Simulation summary

Within r²SCAN+rVV10, As_Si in tau4-FeAl3Si2 in Pbcn (substituted fraction x = 1/8) is found to have an energy of substitution of -0.02 eV.
V_Te^0 (site 3 of 5) in Zr2Pd3Te10 in P-1 (30-atom host supercell) was studied in r²SCAN+D3(BJ), where its DOS within ~0.4 eV of EF equals 0.390 states/eV per atom.
Ti5SiCN3 in Imm2 was studied in DFT-HSE06, where its DOS within ~0.4 eV of EF equals 0.343 states/eV per atom.
RaPtBr5Cl in Cm was studied in DFT-r2SCAN, where its harmonic average of the effective mass of holes over crystal directions equals 1.457 m₀ and its enthalpy of mixing ΔH_mix from the R-3m end members RaPtCl6 and RaPtBr6 equals 3.118 meV/atom.
Ca_Zr^0 in CaZrIr2 in P4/mmm (32-atom host supercell) was studied in r²SCAN+SOC, where its DOS within ~0.4 eV of EF equals 0.355 states/eV per atom.
Rb2CdSn in Cmcm was studied in optB88-vdW, where its E_form equals -0.33 eV atom⁻¹.
Within rev-vdW-DF2, Sc2AsPS8 in P1 is found to have a me* of 0.82 m₀.
The (010) face of NaO2Br in P2_1/c (thickness t = 17.0 Å) was studied in DFT-HSE06, where its electron affinity χ equals 1.78 eV.
Ti2PdS6 in P-1 was studied in PET-OMAD-S+D3(BJ) (machine-learned potential), where its bulk modulus B0 equals 56 GPa.
Within DFT-r2SCAN, O_N (next to 2 W and 3 Zr) in ZrWN2 in P-6m2 (substituted fraction x = 1/16) is found to have an energy of substitution of -1.22 eV.
Ge substituting for Al (site 1 of 7) in MoAl4 in Cm (1 in 24) was studied in DFT-PBEsol, where its DOS within ~0.4 eV of EF equals 0.311 states/eV per atom.
Within DFT-PBEsol, Cu_i^0 in Cu2ZnI4 in P-42m (28-atom host supercell) is found to have a total spin moment ms of the cell of 0.926 Bohr magnetons and a highest spin moment of any atom of 0.124 Bohr magnetons.
A neutral S vacancy (site 3 of 3) in MgPb4S5 in Immm (30-atom cell, from the pure elements) was studied in DFT-PBEsol, where its formation energy equals 1.99 eV.
Within DFT-HSE06, Al_W in orthorhombic WP2 (with 25% aluminum) is found to have a DOS within ~0.4 eV of EF of 0.220 states/eV per atom.
SrYAuSe3 in P21/m was studied in PET-OMat-S (machine-learned potential), where its G_VRH equals 16.49 GPa, its Young's modulus (Voigt–Reuss–Hill average) equals 43.90 GPa, its polycrystalline Poisson's ratio ν (Hill average) equals 0.331, its polycrystalline longitudinal sound velocity equals 3.196 km/s, its transverse wave speed cT in a polycrystalline solid equals 1.607 km/s and its θD from the mean sound velocity equals 180.1 K.
V_Po^0 in Ag2Ga2Se3Po in C2 (32-atom cell, μi = μi(pure element)) was studied in DFT (LDA) (remark: doubtful: it includes the strain energy of another functional's geometry), where its formation energy equals 1.28 eV.